Simulation summary

| compound | space group | case | theory | remark | result | lab value |
|---|---|---|---|---|---|---|
| Cu1 Rh1 S4 Sn1 | Imma, #74 | - | HSE06 + spin-orbit coupling | - | σ/τ (undoped, 900 K) 0.00073 ×10¹⁸ per Ω m s | - |
| Ir1 P2 Zr6 | P-62m, #189 | - | r²SCAN | - | Vzz(Ir) 38.0 ×10²¹ V/m²; asymmetry parameter η of the Ir EFG tensor 0.00; Ir quadrupolar coupling constant CQ (absolute value) 751 MHz; Ir NQR frequency ν_NQR (highest line) 375 MHz | - |
| Ca2BiIrO6 | P21/c | - | r²SCAN | - | net spin magnetic moment including spin–orbit interaction 1.10 μB per formula unit | - |
| Bi (01-12)/1L WSi2N4 junction | - | - | r2SCAN+rVV10 | - | interlayer distance 3.518 Å | - |
| Mn2 Nb1 Pd9 | P4/mmm, #123 | - | r2SCAN + spin-orbit coupling | - | orbital magnetic moment of manganese with spins along c 0.016 μB; Mn orbital moment for magnetization along the a axis 0.015 μB | - |
| Ag2 Cu1 F8 Pb1 | P-1, #2 | - | r2SCAN shifted to the HSE06 gap | - | RI at 589 nm 3.66 | - |
| Ir1 Pt4 U1 | F-43m, #216 | - | r²SCAN | - | Vzz(Ir) 0.00 ×10²¹ V/m²; Vzz(Pt) -17.0 ×10²¹ V/m²; asymmetry parameter η of the Pt EFG tensor 0.00 | - |
| Pt (111)/SiO2 (111) (α-cristobalite structure) stack | - | - | r2SCAN+rVV10 with HSE06 band edges | - | electron Schottky barrier 3.73 eV | Pt on SiO2 (amorphous): Schottky barrier for electrons = 4.18 eV (film, 298 K, photoemission) |
| Na1 O2 Pr1 | I4_1/amd, #141 | N substituting for O, growth conditions most conducive to defect formation | r2SCAN with HSE06 band edges | - | E_f(q = +2, EF = E_VBM) -0.32 eV | - |
| TiSe2/1L BiOI junction | - | - | r2SCAN+rVV10 with HSE06 band edges | this method failed a lab check: a barrier's change between two contacts, against spectra | electron Schottky barrier 0.537 eV | - |
| Ge1 O6 Si2 | C2/c, #15 | absolute temperature 600 K | r²SCAN | - | lattice thermal conductivity 3.3 W/mK; lattice thermal conductivity without isotope scattering 3.3 W/mK; lattice thermal conductivity at a crystallite size of 100 nm 3.0 W/mK; thermal diffusivity due to phonons 1.3 mm²/s; heat-capacity-weighted relative anharmonic linewidth (% of phonon frequency) 3.5 | - |
| η-Ti4Ni2O | - | - | PBEsol | - | spin moment per Ti atom 0.12 μB | - |